Calculated properties

AM05 predicts that H2HfSe in Pmn21 (remark: doubtful: it includes the strain energy of another functional's geometry) has a formation energy of -0.78 eV atom⁻¹.

hybrid DFT (HSE06) gives ordered Sn0.4375Ge0.375Si0.1875 in Pm a formation energy of 0.10 eV atom⁻¹.

SevenNet-l3i5 (machine-learned potential) gives AlGaNiZn in F-43m a formation energy of -0.16 eV atom⁻¹.

OFR2 gives CGe3 in P-4m2 a formation energy of 0.48 eV atom⁻¹.

DFT (LDA) predicts that CoGe2 in Fm-3m has a formation energy of -0.14 eV atom⁻¹.

hybrid DFT (HSE06) gives CsNaS2Zn in I-4m2 a formation energy of -1.05 eV atom⁻¹.

DFT (LDA) predicts that O3SrZn2 in Immm has a formation energy of -2.17 eV atom⁻¹.

SevenNet-0 (machine-learned potential) gives IrMoRu5W in Amm2 a formation energy of -0.21 eV atom⁻¹.

vdW-DF3-opt1 gives RhTeY in F-43m a formation energy of -1.13 eV atom⁻¹.

DFT (r2SCAN) predicts that ordered In0.5Ga0.5As in Pmc21 has a formation energy of -0.40 eV atom⁻¹.

hybrid DFT (HSE06) predicts that MoTa4 in R-3m has a formation energy of -0.09 eV atom⁻¹.

DFT-PBEsol gives CsRbAu2H6 in I-4m2 a formation energy of -0.22 eV atom⁻¹.

DFT-PBEsol predicts that BeCdTe4Zn2 in Pm has a formation energy of -0.36 eV atom⁻¹.

DFT-PBEsol gives ordered Zn0.5Cd0.5Se in P-4m2 a formation energy of -0.60 eV atom⁻¹.

DFT-PBEsol gives As6BGaIn4 in Cm a formation energy of -0.04 eV atom⁻¹.

r²SCAN+SOC gives AsLa2Te in R3m a formation energy of -1.84 eV atom⁻¹.

hybrid DFT (HSE06) gives F3ISn2 in Cmcm (remark: doubtful: it includes the strain energy of another functional's geometry) a formation energy of -1.87 eV atom⁻¹.

hybrid DFT (HSE06) predicts that K2CuF2Br2 in C2/m has a formation energy of -1.91 eV atom⁻¹.

DFT (LDA) predicts that GaPW2 in P4mm has a formation energy of -0.16 eV atom⁻¹.

hybrid DFT (HSE06) predicts that CdHgIn2F10 in P-1 (remark: doubtful: it includes the strain energy of another functional's geometry) has a formation energy of -2.28 eV atom⁻¹.

DFT-PBEsol predicts that B2C2Sr in I4/mcm has a formation energy of -0.30 eV atom⁻¹.

PET-MAD-S 1.6 (machine-learned potential) predicts that Al4AuRu3 in Pmmm has a formation energy of -0.73 eV atom⁻¹.

PET-OMat-S (machine-learned potential) predicts that Ca4Cl5Sb in Immm has a formation energy of -2.14 eV atom⁻¹.

DFT (r2SCAN) gives CdTiBr6 in R-3 a formation energy of -1.30 eV atom⁻¹.